Computed values

α-cristobalite SiO2(101) with 4.9 single silanols per nm², then modified (OH replaced by Cl: 1.2 per nm²), recoil ejection of Si from the surface, kick along the outward normal to the Si atom, which has 4 Si-O bonds to the surface and lies 2.77 Å below the highest atom, 1.63 nm² cell at 0 K, one trajectory after a recoil of 30.48 eV | r²SCAN molecular dynamics | backward pull on the Si atom 3.81 fs into the trajectory 11.23 eV/Å | backward pull on the Si atom 7.98 fs into the trajectory 4.10 eV/Å | backward pull on the Si atom 11.64 fs into the trajectory 6.81 eV/Å | backward pull on the Si atom 16.37 fs into the trajectory 8.03 eV/Å | backward pull on the Si atom 21.75 fs into the trajectory 6.75 eV/Å | backward pull on the Si atom 27.96 fs into the trajectory 6.32 eV/Å